First-principles data

According to RPBE, RbCaCl3 (Pm-3m) has an electron effective mass of 0.61 m0.
At the vdW-DF level, GeBiSbTe4 (R3m) (remark: doubtful: the gap is so narrow that the bands may be inverted) shows an electron effective mass of 0.19 m0.
At the DFT (LDA) level, Mg₈S₃O₅ (C2) shows an electron effective mass of 0.32 m0.
At the PBE+D3(BJ) level, MgCdZnS₃ (Cmc2₁) shows an electron effective mass of 0.20 m0.
At the PBEsol+D3(BJ) level, In₅GaAs₃P₃ (Pm) (remark: doubtful: the gap is so narrow that the bands may be inverted) shows an electron effective mass of 0.02 m0.
According to DFT (r2SCAN), YScN2 (P4/mmm) (remark: doubtful) has an electron effective mass of 0.23 m0.
According to DFT (PBE), MgHgS₂ (R3m) has an electron effective mass of 0.11 m0.
At the r2SCAN+rVV10 level, a 2D form of 2H-MoTe₂ (P6₃/mmc) (3-layer) (remark: doubtful) shows an electron effective mass of 0.54 m0.